Calculated properties

Within DFT (r2SCAN), Sc2HfTi3N6 (C2/m, monoclinic) is found to have an interband part of Im ε(ω) at a photon energy of 3 eV of 2.8 and an interband part of Im ε(ω) at a photon energy of 5 eV of 6.2.

Within DFT (r2SCAN), Zr6C2O (Pnnm, orthorhombic) is found to have a mean Bader charge on zirconium atoms of 1.02 e, a mean Bader charge on carbon atoms of -2.32 e and a mean Bader charge on oxygen atoms of -1.50 e.

Within DFT (r2SCAN), AgAlSn (P21/m, monoclinic) is found to have a formation enthalpy of 0.09 eV atom⁻¹.

Within DFT (r2SCAN), Sc4PdCu2Ag (R-3m, rhombohedral) is found to have an energy width ΔE of the hyperbolic window of 0.00 eV and a mean interband ε″ (800–2500 nm) of 16.